DFT results

r2SCAN with HSE06 band edges run on cubic Ga3AlP4 (P-43m), interstitial Fe atom, alloy with ordered site occupancies (remark: a lower state may be missing; less sure for a partly filled d or f shell) finished: (2+/+) double donor level above the valence band = 0.45 eV, (2+/+) double donor level below the conduction band = 1.84 eV, (+/0) donor level above the valence band = 1.43 eV, (+/0) donor level below the conduction band = 0.86 eV
DFT-HSE06 run on cubic InAl3P4 (P-43m), Ta replacing Al, alloy with ordered site occupancies (remark: spin-orbit coupling matters here, and is left out; less sure for a partly filled d or f shell; the host's gap may be too narrow) finished: (2+/+) double donor level above the valence band = 0.58 eV, (2+/+) double donor level below the conduction band = 1.82 eV, (+/0) donor level above the valence band = 1.33 eV, (+/0) donor level below the conduction band = 1.08 eV
DD-r2SCAN run on monoclinic Ga2O3, Be replacing Ga next to a missing O atom, Ga site: 4-fold O coordination, mean distance 1.84 Å, O site: 3-fold Ga coordination, mean distance 1.91 Å, net moment 1 μB (q = 0) and 0 μB (q = -1), metastable geometry for q = -1 (remark: one charge is never the lowest (negative U)) finished: (0/-) acceptor level above the valence band = 4.60 eV, (0/-) acceptor level below the conduction band = 0.94 eV
r2SCAN+rVV10 on r2SCAN geometries run on a-SiOₓ with x = 1.5 and one extra Co atom, mean of per-cell minimum-energy sites (remark: not checked against measurements; the glass is a bond-switching model) finished: (+/0) donor level above the valence band = 1.07 eV, (0/-) acceptor level above the valence band = 1.90 eV
DFT-HSE06 run on tetragonal GaAlSb2 (P-4m2), Pd replacing Al, alloy with ordered site occupancies (remark: spin-orbit coupling matters here, and is left out; may be too deep; less sure for a partly filled d or f shell; a charge may not be stable) finished: (-/2-) double acceptor level above the valence band = 0.83 eV, (-/2-) double acceptor level below the conduction band = 0.26 eV
r2SCAN+rVV10 with spin–orbit coupling run on monolayer puckered SnSe (free-standing) containing F_Se (remark: one charge is never the lowest in HSE06 (negative U); such values missed their lab check) finished: (+/0) donor level above the valence band = 1.00 eV, (+/0) donor level below the conduction band = 0.30 eV, (+1/0) charge transition level relative to the vacuum level = -3.65 eV, (0/-) acceptor level above the valence band = 0.83 eV, (0/-) acceptor level below the conduction band = 0.47 eV, (0/-1) charge transition level relative to the vacuum level = -3.81 eV
r2SCAN with HSE06 band edges + a polaron self-interaction correction run on ZrSiO4 (I41/amd), C on Si's site (remark: a charge may not be stable; the host's gap may be too narrow) finished: (+/0) donor level above the valence band = 1.33 eV, (+/0) donor level below the conduction band = 5.12 eV
r2SCAN with HSE06 band edges run on orthorhombic Si2CN4 (Aea2), Gd replacing C (remark: an unsure finite-size correction; the host's gap may be too narrow; this method missed its lab check; 4f levels left out) finished: (3+/2+) triple donor level above the valence band = 1.12 eV, (3+/2+) triple donor level below the conduction band = 4.65 eV